Calculated properties

When an O atom (neighbours Zn at 1.95 Å (which has 4 O), Zn at 2.04 Å (5 O), Zn at 2.05 Å (4 O), Zn at 2.11 Å (4 O); 1.92 Å from the defect) at an O vacancy (charge +2; the missing O was bonded to 4 Zn; nearest metals Zn at 1.9 Å, Zn at 2.0 Å, Zn at 2.1 Å, Zn at 2.5 Å and Zn at 2.9 Å) in a-InZnO (In:Zn = 1:5) is calculated with r2SCAN with half a core hole (remark: such values missed their lab check; a learned potential made the glass), the O K-edge onset energy relative to that of the same atom in the defect-free cell is 0.17 eV and the shift of the intensity-weighted mean energy of the O K-edge absorption vs. the same atom with the defect absent is -0.26 eV. We ran r2SCAN with half a core hole on an O atom (neighbours Ga at 1.94 Å (which has 3 O), Ga at 1.94 Å (5 O), In at 2.12 Å (6 O); 3.54 Å from the defect) at an O vacancy (charge 0; the missing O was bonded to 3 Ga; nearest metals Ga at 1.9 Å, Ga at 2.2 Å, Ga at 2.4 Å, Ga at 2.6 Å and Ga at 3.9 Å) in a-InGaO (In:Ga = 1:5) (remark: such values missed their lab check; a learned potential made the glass) and found that its O K-edge onset energy relative to that of the same atom in the defect-free cell is -0.32 eV and its shift of the intensity-weighted mean energy of the O K-edge absorption vs. the same atom with the defect absent is 0.01 eV. We ran r2SCAN with half a core hole on an O atom (neighbours In at 2.05 Å (which has 5 O), In at 2.09 Å (6 O), In at 2.19 Å (6 O); 2.94 Å from the defect) at an O vacancy (charge 0; the missing O was bonded to 1 In, 2 Ga and 1 Zn; nearest metals Ga at 1.6 Å, Ga at 1.6 Å, In at 2.2 Å, Zn at 2.4 Å and In at 3.7 Å) in amorphous In-Ga-Zn-O (In:Ga:Zn = 2:1:1) (remark: such values missed their lab check; a learned potential made the glass) and found that its O K-edge onset energy relative to that of the same atom in the defect-free cell is -0.62 eV and its shift of the intensity-weighted mean energy of the O K-edge absorption vs. the same atom with the defect absent is -0.04 eV. We ran r2SCAN with half a core hole on a hydroxyl's O at interstitial H (charge +1) in a-InZnO (In:Zn = 1:3) (remark: such values missed their lab check; a learned potential made the glass; some sites include a lasting rearrangement of the glass) and found that its maximum signed shift among 31 sites of the O K-edge NEXAFS onset from that of the same atom in the defect-free cell is 2.54 eV, its site-to-site variation in the shift of the oxygen K-edge onset (1σ, 31 sites) is 0.35 eV, its ΔE_onset at the O K absorption edge (same atom, with defect minus without), mean over the 6 sites with 2 In + 1 Zn coordination is 1.72 eV, its ΔE_onset at the O K absorption edge (same atom, with defect minus without), mean over the 4 sites with 1 In + 1 Zn coordination is 1.79 eV, its ΔE_onset at the O K absorption edge (same atom, with defect minus without), mean over the 8 sites with 1 In + 2 Zn coordination is 2.04 eV and its average defect-induced shift in the absorption onset of the O K edge, same atom with and without the defect, for the 12 absorbing sites bonded to 3 Zn is 2.02 eV.